Simulation summary

2H-WSe2 (P63/mmc) with Ti on 12.5% of the W sites (2.0×10²¹ cm⁻³) (bulk layered crystal, periodic array of neutral dopants, at the undoped r2SCAN+rVV10 lattice, site symmetry -6m2) was studied in r2SCAN+rVV10 (remark: not checked against measurements), where its average first-shell distance around titanium equals 2.517 angstrom, its deviation of the titanium position from the ideal site equals 0.00 angstrom and its average nearest-neighbor distance of the replaced atom in the undoped crystal equals 2.533 angstrom.
The Al$_{\mathrm{Y}}$–Si$_{\mathrm{Y}}$ center in C-type Y$_{2}$O$_{3}$ (charge 0, spin 1/2, on the Y site with 6 O at a mean 2.28 Å and the Y site with 6 O at a mean 2.28 Å, about C1 symmetry, nucleus: O with 4 Y at 2.22 to 2.30 Å, 4.18 Å from the atom with the most spin) was studied in DD-PBE0 on HSE06 geometries (remark: this charge is never the stable one), where its isotropic ¹⁷O HFCC equals -14.9 MHz, its anisotropic ¹⁷O hyperfine coupling constant b (A∥ = a + 2b) equals -2.71 MHz and its local spin population from Voronoi analysis equals 0.060 electrons.
Within DD-PBE0 on HSE06 geometries, the Si$_{\mathrm{Ge}}$–V$_{\mathrm{O}}$ center in rutile GeO$_{2}$ in P4$_{2}$/mnm (charge +1, spin 1/2, about C2v symmetry, nucleus: Ge with 6 O at 1.88 to 1.93 Å, 3.41 Å from the atom with the most spin) (remark: this charge is never the stable one) is found to have a nuclear quadrupole coupling constant C$_{Q}$ of ⁷³Ge of 17.4 MHz and a local spin population from Voronoi analysis of 0.020 electrons.
Within r2SCAN+rVV10, Hf(NMe2)4 adsorbed on GaN(0001), with three F for every four top Ga atoms (adsorbed as the whole molecule, 0.95 per square nanometre) (remark: partly dissociated, with a bond stretched by over 18%; the slab has an unscreened polarization field; a bond of the surface opens) is found to have a shortest bond length between an Hf atom of the adsorbate and an F atom of the surface of 2.14 angstrom, a shortest bond length between an N atom of the adsorbate and an Ga atom of the surface of 2.02 angstrom, a maximum change in Hf–N bond length upon adsorption of 0.378 angstrom, a maximum change in C–N bond length upon adsorption of 0.053 angstrom and a maximum change in C–H bond length upon adsorption of -0.010 angstrom.
Within optB88-vdW//rev-vdW-DF2, O$_{2}$ dissociation (O$_{2}$* → 2 O*) on Ir(111) with 1.2 preadsorbed Cp ligands per nm² (surface cell area 1.61 nm²) (remark: the same calculation in rev-vdW-DF2 missed its lab check on clean surfaces' barriers) is found to have an intrinsic activation energy of the surface step, from the adsorbed reactant of 0.08 eV and a reverse E$_{a}$ relative to isolated adsorbed products of 2.34 eV.
A Ga atom (bonded to 4 O; 2.25 Å from the defect) at interstitial H (charge +1; as a hydroxyl; nearest metals Ga at 2.2 Å, Zn at 2.4 Å, Ga at 2.7 Å, In at 2.8 Å and In at 2.9 Å) in non-crystalline In–Ga–Zn oxide with [In]:[Ga]:[Zn] = 1:4:1 was studied in HSE06 on r2SCAN geometries (remark: such values missed their lab check; a learned potential made the glass), where its ⁷¹Ga NMR quadrupolar coupling parameter C_Q equals 12.8 MHz.
the aqueous cleavage of the Si-H bond of Si(CH3)3-H (a cluster model of hydrogen-rich SiC or SiCO) by water (microsolvated by 3 additional waters, in pure water, direct adduct-free channel) was studied in LC-ωPBE-D3(BJ)/SMD//B3LYP-D4 (remark: this method missed its lab check), where its maximum Gibbs energy rise from the reactants or any minimum to a later transition state at 25 °C equals 163.2 kJ/mol and its log₁₀(k$_{TST}$/s⁻¹) per bond (pure H₂O, 25 °C) equals -15.8.
A B atom (bonded to 3 F, and to N of the surface) of intact adsorbed BF3 on bare AlN(10-10) (coverage 1.08 per nm²) was studied in r2SCAN ΔSCF on r2SCAN+rVV10 geometries (remark: not checked against measurements; at best metastable, as a reacted form is lower; a bond of the surface opens), where its ΔE$_{B}$(B 1s) relative to B bound to 3 F in BF$_{3}$(g) equals -3.74 eV, its B 1s initial-state shift vs. B bound to 3 F in BF$_{3}$(g) equals -0.78 eV and its screening term in ΔE$_{B}$(B 1s) relative to B bound to 3 F in BF$_{3}$(g) equals -2.96 eV.